Simulation summary

When orthorhombic LaYRhNi (Amm2) is calculated with DFT (PBEsol), the lowest q = 0 optical phonon frequency ν_opt (minus sign if imaginary) is 79.57 cm-1.

When tetragonal ZnGa2SiN4 (I-42m) is calculated with PBEsol0, the calculated bandgap energy is 4.6 eV.